Computed values

r2SCAN predicts that Al20Cr2Y (Fd-3m) has an avg. Bader vol. (Y) of 15.7 Å³, an avg. Bader vol. (Cr) of 19.0 Å³ and an avg. Bader vol. (Al) of 15.8 Å³.
r2SCAN predicts that Al8Cu4YSi (I4/mmm) has an avg. Bader vol. (Y) of 15.8 Å³, an avg. Bader vol. (Cu) of 27.4 Å³, an avg. Bader vol. (Al) of 9.2 Å³ and an avg. Bader vol. (Si) of 27.8 Å³.
r²SCAN+U gives Nb3CrSr4O12 (Im-3m) an avg. Bader vol. (Sr) of 16.2 Å³, an avg. Bader vol. (Cr) of 7.6 Å³, an avg. Bader vol. (Nb) of 9.2 Å³ and an avg. Bader vol. (O) of 12.9 Å³.
r2SCAN predicts that In4AuIr2 (R-3m) has an avg. Bader vol. (Ir) of 24.2 Å³, an avg. Bader vol. (Au) of 25.8 Å³ and an avg. Bader vol. (In) of 19.0 Å³.
r2SCAN gives ZnK2Si4O10 (P212121) an avg. Bader vol. (K) of 21.3 Å³, an avg. Bader vol. (Zn) of 11.2 Å³, an avg. Bader vol. (Si) of 2.8 Å³ and an avg. Bader vol. (O) of 18.1 Å³.
r2SCAN gives In2Y6N (Fm-3m) an avg. Bader vol. (Y) of 19.8 Å³, an avg. Bader vol. (In) of 44.7 Å³ and an avg. Bader vol. (N) of 15.5 Å³.
r²SCAN+U predicts that In3CeCl6 (P21/c) has an avg. Bader vol. (Ce) of 20.1 Å³, an avg. Bader vol. (In) of 32.0 Å³ and an avg. Bader vol. (Cl) of 34.5 Å³.
r²SCAN+rVV10 predicts that LaCaN (P3m1) has an avg. Bader vol. (Ca) of 17.4 Å³, an avg. Bader vol. (La) of 36.8 Å³ and an avg. Bader vol. (N) of 18.3 Å³.
r²SCAN+rVV10 gives NaK2RbBr4 (Cmcm) an avg. Bader vol. (Rb) of 31.4 Å³, an avg. Bader vol. (K) of 21.9 Å³, an avg. Bader vol. (Na) of 10.1 Å³ and an avg. Bader vol. (Br) of 49.4 Å³.
r2SCAN predicts that AlIn2PdRh2Zr3 (Amm2) has an avg. Bader vol. (Zr) of 14.6 Å³, an avg. Bader vol. (Rh) of 24.4 Å³, an avg. Bader vol. (Pd) of 23.1 Å³, an avg. Bader vol. (In) of 20.6 Å³ and an avg. Bader vol. (Al) of 9.5 Å³.
r2SCAN gives Sn4AuRh (Pbam) an avg. Bader vol. (Rh) of 21.4 Å³, an avg. Bader vol. (Au) of 24.2 Å³ and an avg. Bader vol. (Sn) of 22.1 Å³.
r²SCAN+rVV10 predicts that WTe4Cl (P-1) has an avg. Bader vol. (W) of 15.7 Å³, an avg. Bader vol. (Te) of 32.8 Å³ and an avg. Bader vol. (Cl) of 29.7 Å³.